Simulation summary

Compound, Space group, Method, Result
Ti2FeCo9, P4/mmm, PBEsol, calculated density 8.607 g/cc; average nearest-neighbor distance ⟨d_NN⟩ 2.466 Å; cell parameter a 3.520 Å; length of lattice vector c 10.62 Å; Co-site bond length averaged over the 12 nearest neighbours 2.494 Å
monoclinic Sn₂ZrS₄Se₂, "C2/m, no. 12", HSE06+D3, calculated density 4.645 g/cc; average nearest-neighbor distance ⟨d_NN⟩ 2.591 Å; cell parameter a 19.24 Å; b lattice parameter 3.694 Å; length of lattice vector c 6.188 Å; lattice parameter β (conventional cell) 91.43 degrees
Ni5Co2Ag4, Cm, PBEsol, calculated density 9.994 g/cc; average nearest-neighbor distance ⟨d_NN⟩ 2.467 Å; cell parameter a 13.42 Å; b lattice parameter 3.730 Å; length of lattice vector c 5.797 Å; lattice parameter β (conventional cell) 105.1 degrees
orthorhombic Ni₄Pt₃ intermetallic, "Imm2, no. 44", PBEsol, calculated density 15.48 g/cc; average nearest-neighbor distance ⟨d_NN⟩ 2.502 Å; cell parameter a 2.656 Å; b lattice parameter 3.569 Å; length of lattice vector c 18.57 Å; Ni-site bond length averaged over the 12 nearest neighbours 2.585 Å
Ag2CdSnSe2Te2, Ama2, r2SCAN, calculated density 5.712 g/cc; average nearest-neighbor distance ⟨d_NN⟩ 2.678 Å; cell parameter a 8.860 Å; b lattice parameter 8.891 Å; length of lattice vector c 12.69 Å
tetragonal InCuSeS, "P-4, no. 81", r2SCAN, calculated density 5.261 g/cc; average nearest-neighbor distance ⟨d_NN⟩ 2.391 Å; cell parameter a 5.662 Å; length of lattice vector c 11.40 Å; In-site bond length averaged over the 4 nearest neighbours 2.556 Å
orthorhombic Cd₄SSeTe₂, "Fmm2, no. 42", PBEsol, calculated density 5.613 g/cc; average nearest-neighbor distance ⟨d_NN⟩ 2.629 Å
ScPb2PO6, P4/mmm, r2SCAN, calculated density 8.067 g/cc; average nearest-neighbor distance ⟨d_NN⟩ 2.017 Å; cell parameter a 4.020 Å; length of lattice vector c 7.467 Å; P-site bond length averaged over the 6 nearest neighbours 1.855 Å
orthorhombic TaPd₃Rh₅ intermetallic, "Imm2, no. 44", r2SCAN, calculated density 12.99 g/cc; average nearest-neighbor distance ⟨d_NN⟩ 2.697 Å; cell parameter a 3.851 Å; b lattice parameter 8.214 Å; length of lattice vector c 8.202 Å; Ta-site bond length averaged over the 12 nearest neighbours 2.718 Å
Ca2Sr2SiGe, P-4m2, r2SCAN, calculated density 2.899 g/cc; average nearest-neighbor distance ⟨d_NN⟩ 3.210 Å; cell parameter a 5.245 Å; length of lattice vector c 7.415 Å; Ca-site bond length averaged over the 4 nearest neighbours 3.211 Å
monoclinic Cu₄PdSn intermetallic, "C2, no. 5", r2SCAN, calculated density 9.697 g/cc; average nearest-neighbor distance ⟨d_NN⟩ 2.630 Å; cell parameter a 8.013 Å; b lattice parameter 4.688 Å; length of lattice vector c 5.091 Å; lattice parameter β (conventional cell) 120.9 degrees
monoclinic Sr₂W₃O₈ (strontium tungsten oxide), "C2/m, no. 12", r2SCAN, calculated density 8.167 g/cc; average nearest-neighbor distance ⟨d_NN⟩ 2.086 Å; cell parameter a 12.33 Å; b lattice parameter 5.864 Å; length of lattice vector c 4.958 Å; lattice parameter β (conventional cell) 104.1 degrees
orthorhombic ScO₃ (scandium oxide), "Cmcm, no. 63", r2SCAN, calculated density 3.915 g/cc; average nearest-neighbor distance ⟨d_NN⟩ 1.675 Å; cell parameter a 3.684 Å; b lattice parameter 10.78 Å; length of lattice vector c 3.972 Å; Sc-site bond length averaged over the 4 nearest neighbours 2.154 Å
hexagonal YIn₃C₃ (yttrium indium carbide), "P6₃/mmc, no. 194", PBEsol, calculated density 6.963 g/cc; average nearest-neighbor distance ⟨d_NN⟩ 2.304 Å; cell parameter a 3.703 Å; length of lattice vector c 18.85 Å; Y-site bond length averaged over the 6 nearest neighbours 2.576 Å
triclinic C₄H₄TlI₃N₂, "P-1, no. 2", r2SCAN+D3(BJ), calculated density 3.805 g/cc; average nearest-neighbor distance ⟨d_NN⟩ 1.571 Å; cell parameter a 7.410 Å; b lattice parameter 9.516 Å; length of lattice vector c 9.618 Å; Tl-site bond distance averaged over the first neighbor shell 2.420 Å
rhombohedral Ga₃AlP₂As₂, "R3m, no. 160", r2SCAN, calculated density 4.325 g/cc; average nearest-neighbor distance ⟨d_NN⟩ 2.386 Å; cell parameter a 3.932 Å; length of lattice vector c 38.53 Å; Al-site bond length averaged over the 4 nearest neighbours 2.409 Å